Simulation summary

Compound  Space group  Case  Method  Computed bandgap energy [eV]
BiGe2S5V  #156  P = 1.5 GPa  rVV10  0.00